Au1 In1 La1 Zn2(1 0 0) slab [I-4m2, #119], 4.4 Å thick layer
functional: PBEsol
work function φ: 4.0 eV

CaYCu2Ge2 [P-3m1], (11-20) surface, 8.4 Å film
functional: r2SCAN
work function φ: 3.9 eV

Y3PdIn2Al3 [P-62m], (10-10) surface, 6.2 Å film
functional: LDA
work function φ: 3.2 eV

Ag1 Cu1 Sc1 Y1(1 1 0) slab [F-43m, #216], 9.7 Å thick layer
functional: HSE06
work function φ: 3.4 eV

Fe1 Nb2 S6, substitutional P impurity at the S site (site 1 of 3) in a sheet, on 1 of 18 sublattice sites
functional: vdW-DF-C09
remark: doubtful: the cell's symmetry or starting geometry may have kept it from a lower structure
work function φ: 5.8 eV

Sc3Rh2Al [P4/mmm], (110) surface, 4.6 Å film
functional: PBEsol
work function φ: 3.7 eV

Ag1 Au1 Co1 Sn2(11-20) slab [P3m1, #156], 6.5 Å thick layer
functional: HSE06
remark: doubtful: the cells may differ in a second way, such as a distortion that only some of them made, so their differences needn't come from the stated change
work function φ: 4.4 eV

O7 Sc2 V2(0 1 0) slab [C2/m, #12], 13.3 Å thick layer
functional: LDA
work function φ: 3.4 eV

In3SbTe2 [P-3m1], (10-10) surface, 3.7 Å film
functional: HISS
remark: doubtful: this k-mesh is coarse for a metal
work function φ: 4.5 eV

La1 Pt1(1 1 0) slab [Fm-3m, #225], 4.2 Å thick layer
functional: rev-vdW-DF2
work function φ: 3.5 eV

Pd1 Pt2 Sn6(10-10) slab [P-3m1, #164], 15.7 Å thick layer
functional: LDA
work function φ: 4.6 eV

Ir8Cu [I4/mmm], (100) surface, 12.1 Å film
functional: PBEsol
work function φ: 5.0 eV

Ti2Ru5Al3 [P2/m], (110) surface, 5.5 Å film
functional: r2SCAN
work function φ: 3.8 eV

RhAu3Cu4 [C2/m], (100) surface, 8.0 Å film
functional: PBEsol
work function φ: 5.0 eV

VAu3 [P4/nmm], (110) surface, 11.0 Å film
functional: HSE06
work function φ: 4.7 eV

C4 Ta3 Ti1(11-20) slab [R-3m, #166], 4.7 Å thick layer
functional: HISS
work function φ: 4.1 eV

TaO [Pm-3m], (110) surface, 15.8 Å film
functional: HISS
work function φ: 3.1 eV

L12 YbIn3(1 1 1) slab, 5.3 Å thick layer
functional: LDA
remark: doubtful
work function φ: 3.9 eV

Bi3 Se2 Te2(1 1 0) slab [C2/m, #12], 12.5 Å thick layer
functional: r²SCAN+SOC
work function φ: 4.3 eV

C1 Ge2(1 1 0) slab [I4_1/amd, #141], 14.7 Å thick layer
functional: HSE06
work function φ: 5.1 eV

Mg3Pd3Ga2 [Cmcm], (001) surface, 19.6 Å film
functional: HSE06
work function φ: 4.3 eV

MgIr4, (110) film, about 13 Å thick ({210} on the underlying cubic axes), with Ru for the outermost Ir
functional: r2SCAN
work function φ: 4.7 eV

Mn3 Sb1, thin film exposing the (111) face, around 9 Å in thickness
functional: LDA
work function φ: 4.6 eV

CaSn2Bi2 [R-3m], (10-11) surface, 3.9 Å film
functional: PBEsol
work function φ: 4.3 eV

Al4 Sc1 Y3(1 1 0) slab [P4/mmm, #123], 7.4 Å thick layer
functional: AM05
work function φ: 3.2 eV

Au2 In1 Th1, thin film exposing the (110) face, thickness ≈ 12 Å, Ag substituted for the outermost Au
functional: BEEF-vdW
work function φ: 4.0 eV

AgAl5 [P-3m1], (10-10) surface, 5.0 Å film
functional: r²SCAN+SOC
work function φ: 4.2 eV

Cu1 O1 Sc3(1 1 0) slab [Cmcm, #63], 9.4 Å thick layer
functional: HSE06
work function φ: 3.2 eV

ZrCd [P4/nmm], (110) surface, 4.3 Å film
functional: LDA
work function φ: 4.0 eV

Al1 In1 Pd2(1 1 0) slab [P4/mmm, #123], 17.3 Å thick layer
functional: MVS
work function φ: 4.6 eV

La5 Si1 Te4(0 0 1) slab [I4/m, #87], 12.7 Å thick layer
functional: r2SCAN
work function φ: 2.8 eV

Y3Cu2Zn4, (001) film, about 8 Å thick (on the ordered crystal's own axes), with La for the outermost Y
functional: vdW-DF-cx
work function φ: 2.4 eV